Simulation summary

Bi₂CoPd₃O₈ (bismuth cobalt palladium oxide) (P-1, No. 2) | r²SCAN+U | ΔEf -1.05 eV per atom